Calculated properties

With RPBE//r2SCAN+rVV10, we obtain for the etch step (*O)3Si(OH) + HCOOH(g) → (*O)2Si(OCHO)(OH) + *OH (HCOOH breaking the Si-O back bond) on α-cristobalite SiO2(101) surface with 4.9 single silanols/nm² (1.63 nm² surface cell) (remark: not checked against measurements) a ΔE_ads prior to reaction (< 0 when bound) of -0.37 eV, an energy of the product state with respect to the non-interacting reactants of 1.58 eV and a reaction energy from separated reactants to product at the most favorable site found of 0.49 eV.

Calculations on the reaction NH3(g) → NH2* + H* (dissociative adsorption) at two bonded surface atoms (bare Si and bare Si) on H-covered Si(110) surface, apart from the reacting sites (1.25 nm² surface cell) with RPBE//r2SCAN+rVV10 (remark: not checked against measurements) yield an adsorption energy of the reactant before it reacts (negative values mean binding) of -0.96 eV and an overall reaction energy, from the separated reactants to the product of -1.83 eV.